Simulation summary

Ag3PbBr2F6 (space group C2/m, #12) | r²SCAN | total spin moment M_spin with spin–orbit coupling (SOC) 0.78 μB per formula unit